Ta6MoPt in I4/mmm by DFT-r2SCAN (remark: metallic, and in good metals electrons carry most of the heat) -> B/G ratio 2.50, longitudinal speed of sound 4.61 km s⁻¹, transverse wave speed cT 2.36 km s⁻¹, average speed of sound 2.64 km s⁻¹, Debye characteristic temperature 304 K, κL,min 0.78 W/(m K)
Pt2SnGe in Pmmn by DFT-r2SCAN (remark: metallic, and in good metals electrons carry most of the heat) -> B/G ratio 3.21, longitudinal speed of sound 4.10 km s⁻¹, transverse wave speed cT 1.92 km s⁻¹, average speed of sound 2.17 km s⁻¹, Debye characteristic temperature 243 K, κL,min 0.63 W/(m K)
Tm2Al3Si2 in C2/m by DFT-r2SCAN (remark: metallic, and in good metals electrons carry most of the heat) -> B/G ratio 1.32, longitudinal speed of sound 5.64 km s⁻¹, transverse wave speed cT 3.46 km s⁻¹, average speed of sound 3.82 km s⁻¹, Debye characteristic temperature 432 K, κL,min 1.0 W/(m K)
ScPt2Ga7 in I4/mmm by DFT-r2SCAN (remark: metallic, and in good metals electrons carry most of the heat) -> B/G ratio 2.42, longitudinal speed of sound 4.37 km s⁻¹, transverse wave speed cT 2.26 km s⁻¹, average speed of sound 2.53 km s⁻¹, Debye characteristic temperature 291 K, κL,min 0.74 W/(m K)
LaSbS3 in P21/c by r²SCAN+rVV10 -> B/G ratio 1.72, longitudinal speed of sound 3.38 km s⁻¹, transverse wave speed cT 1.93 km s⁻¹, average speed of sound 2.15 km s⁻¹, Debye characteristic temperature 217 K, κL,min 0.46 W/(m K)
LaSeCl in Pnma by r²SCAN+rVV10 -> B/G ratio 2.06, longitudinal speed of sound 4.57 km s⁻¹, transverse wave speed cT 2.48 km s⁻¹, average speed of sound 2.77 km s⁻¹, Debye characteristic temperature 282 K, κL,min 0.62 W/(m K)
Ba2VO4 in I4/mmm by r²SCAN+U -> B/G ratio 1.99, longitudinal speed of sound 5.26 km s⁻¹, transverse wave speed cT 2.89 km s⁻¹, average speed of sound 3.22 km s⁻¹, Debye characteristic temperature 387 K, κL,min 1.0 W/(m K)
CaLaCrTaO6 in Pc by r²SCAN+U -> B/G ratio 2.11, longitudinal speed of sound 5.66 km s⁻¹, transverse wave speed cT 3.05 km s⁻¹, average speed of sound 3.41 km s⁻¹, Debye characteristic temperature 433 K, κL,min 1.2 W/(m K)
SrS4O13 in C2/c by DFT-r2SCAN -> B/G ratio 2.06, longitudinal speed of sound 3.92 km s⁻¹, transverse wave speed cT 2.13 km s⁻¹, average speed of sound 2.37 km s⁻¹, Debye characteristic temperature 297 K, κL,min 0.80 W/(m K)
Sr2IrPt3Ga4 in P-4m2 by DFT-r2SCAN (remark: metallic, and in good metals electrons carry most of the heat) -> B/G ratio 2.95, longitudinal speed of sound 3.94 km s⁻¹, transverse wave speed cT 1.90 km s⁻¹, average speed of sound 2.14 km s⁻¹, Debye characteristic temperature 237 K, κL,min 0.60 W/(m K)
OsC6N4H8Cl4 in P-1 by r²SCAN+rVV10 -> B/G ratio 2.18, longitudinal speed of sound 3.08 km s⁻¹, transverse wave speed cT 1.64 km s⁻¹, average speed of sound 1.83 km s⁻¹, Debye characteristic temperature 238 K, κL,min 0.67 W/(m K)
CoNi in P4/nmm by DFT-r2SCAN (remark: metallic, and in good metals electrons carry most of the heat) -> B/G ratio 2.02, longitudinal speed of sound 6.31 km s⁻¹, transverse wave speed cT 3.45 km s⁻¹, average speed of sound 3.85 km s⁻¹, Debye characteristic temperature 521 K, κL,min 1.5 W/(m K)
CrMnIrSi in F-43m by DFT-r2SCAN (remark: metallic, and in good metals electrons carry most of the heat) -> B/G ratio 2.06, longitudinal speed of sound 5.58 km s⁻¹, transverse wave speed cT 3.03 km s⁻¹, average speed of sound 3.38 km s⁻¹, Debye characteristic temperature 430 K, κL,min 1.2 W/(m K)
boron monoselenide in R3m by r²SCAN+rVV10 -> B/G ratio 1.32, longitudinal speed of sound 4.78 km s⁻¹, transverse wave speed cT 2.93 km s⁻¹, average speed of sound 3.24 km s⁻¹, Debye characteristic temperature 380 K, κL,min 0.92 W/(m K)
Fe4Al11 in P-1 by DFT-r2SCAN (remark: metallic, and in good metals electrons carry most of the heat) -> B/G ratio 1.75, longitudinal speed of sound 7.48 km s⁻¹, transverse wave speed cT 4.26 km s⁻¹, average speed of sound 4.73 km s⁻¹, Debye characteristic temperature 591 K, κL,min 1.6 W/(m K)
Cu4TeSe2S in I-4 by DFT-r2SCAN (remark: metallic, and in good metals electrons carry most of the heat) -> B/G ratio 5.61, longitudinal speed of sound 4.05 km s⁻¹, transverse wave speed cT 1.54 km s⁻¹, average speed of sound 1.74 km s⁻¹, Debye characteristic temperature 190 K, κL,min 0.53 W/(m K)
TiNi2Si2 in I4/mmm by DFT-r2SCAN (remark: metallic, and in good metals electrons carry most of the heat) -> B/G ratio 2.56, longitudinal speed of sound 6.85 km s⁻¹, transverse wave speed cT 3.47 km s⁻¹, average speed of sound 3.89 km s⁻¹, Debye characteristic temperature 497 K, κL,min 1.4 W/(m K)
YMg2Al5 in I4/mmm by DFT-r2SCAN (remark: metallic, and in good metals electrons carry most of the heat) -> B/G ratio 1.55, longitudinal speed of sound 6.58 km s⁻¹, transverse wave speed cT 3.87 km s⁻¹, average speed of sound 4.29 km s⁻¹, Debye characteristic temperature 478 K, κL,min 1.1 W/(m K)
Sr3YRhO6 in R-3c by DFT-r2SCAN -> B/G ratio 1.81, longitudinal speed of sound 5.93 km s⁻¹, transverse wave speed cT 3.34 km s⁻¹, average speed of sound 3.72 km s⁻¹, Debye characteristic temperature 457 K, κL,min 1.2 W/(m K)
Hf2VFe3 in R-3m by DFT-r2SCAN (remark: metallic, and in good metals electrons carry most of the heat) -> B/G ratio 1.63, longitudinal speed of sound 4.77 km s⁻¹, transverse wave speed cT 2.77 km s⁻¹, average speed of sound 3.07 km s⁻¹, Debye characteristic temperature 372 K, κL,min 0.95 W/(m K)
CoTi(SO4)3 in Cc by r²SCAN+U -> B/G ratio 2.04, longitudinal speed of sound 6.20 km s⁻¹, transverse wave speed cT 3.38 km s⁻¹, average speed of sound 3.77 km s⁻¹, Debye characteristic temperature 470 K, κL,min 1.3 W/(m K)
clinopyroxene CaCoSi2O6 by r²SCAN+U -> B/G ratio 1.85, longitudinal speed of sound 7.38 km s⁻¹, transverse wave speed cT 4.13 km s⁻¹, average speed of sound 4.60 km s⁻¹, Debye characteristic temperature 613 K, κL,min 1.7 W/(m K)
Ag4AuZn5 in P4/mmm by DFT-r2SCAN (remark: metallic, and in good metals electrons carry most of the heat) -> B/G ratio 4.97, longitudinal speed of sound 3.75 km s⁻¹, transverse wave speed cT 1.49 km s⁻¹, average speed of sound 1.69 km s⁻¹, Debye characteristic temperature 202 K, κL,min 0.60 W/(m K)
CoSc2IrO8 in Cmmm by r²SCAN+U -> B/G ratio 2.43, longitudinal speed of sound 6.91 km s⁻¹, transverse wave speed cT 3.56 km s⁻¹, average speed of sound 3.99 km s⁻¹, Debye characteristic temperature 529 K, κL,min 1.6 W/(m K)
gibbsite alumina trihydrate by r²SCAN+rVV10 -> B/G ratio 2.26, longitudinal speed of sound 6.37 km s⁻¹, transverse wave speed cT 3.36 km s⁻¹, average speed of sound 3.76 km s⁻¹, Debye characteristic temperature 575 K, κL,min 1.9 W/(m K)
Sr2Pt3 in Immm by DFT-r2SCAN (remark: metallic, and in good metals electrons carry most of the heat) -> B/G ratio 2.51, longitudinal speed of sound 3.61 km s⁻¹, transverse wave speed cT 1.84 km s⁻¹, average speed of sound 2.06 km s⁻¹, Debye characteristic temperature 216 K, κL,min 0.50 W/(m K)
La2Ir3PtGa4 in P-4m2 by DFT-r2SCAN (remark: metallic, and in good metals electrons carry most of the heat) -> B/G ratio 3.62, longitudinal speed of sound 4.09 km s⁻¹, transverse wave speed cT 1.84 km s⁻¹, average speed of sound 2.07 km s⁻¹, Debye characteristic temperature 232 K, κL,min 0.61 W/(m K)
SrMg2Ag2In in P-3m1 by DFT-r2SCAN (remark: metallic, and in good metals electrons carry most of the heat) -> B/G ratio 2.06, longitudinal speed of sound 3.57 km s⁻¹, transverse wave speed cT 1.93 km s⁻¹, average speed of sound 2.16 km s⁻¹, Debye characteristic temperature 222 K, κL,min 0.49 W/(m K)
NiFe(BO3)2 in R-3 by r²SCAN+U (remark: metallic, and in good metals electrons carry most of the heat) -> B/G ratio 2.00, longitudinal speed of sound 7.93 km s⁻¹, transverse wave speed cT 4.35 km s⁻¹, average speed of sound 4.85 km s⁻¹, Debye characteristic temperature 699 K, κL,min 2.2 W/(m K)
AgCdSb in F-43m by r²SCAN+rVV10 (remark: metallic, and in good metals electrons carry most of the heat) -> B/G ratio 6.25, longitudinal speed of sound 3.31 km s⁻¹, transverse wave speed cT 1.20 km s⁻¹, average speed of sound 1.37 km s⁻¹, Debye characteristic temperature 141 K, κL,min 0.39 W/(m K)
La7SiBi2N2 in I4/mmm by r²SCAN+rVV10 (remark: metallic, and in good metals electrons carry most of the heat) -> B/G ratio 1.92, longitudinal speed of sound 3.92 km s⁻¹, transverse wave speed cT 2.17 km s⁻¹, average speed of sound 2.42 km s⁻¹, Debye characteristic temperature 238 K, κL,min 0.50 W/(m K)
ZrPd9Al2 in P4/mmm by DFT-r2SCAN (remark: metallic, and in good metals electrons carry most of the heat) -> B/G ratio 2.82, longitudinal speed of sound 5.13 km s⁻¹, transverse wave speed cT 2.52 km s⁻¹, average speed of sound 2.83 km s⁻¹, Debye characteristic temperature 342 K, κL,min 0.93 W/(m K)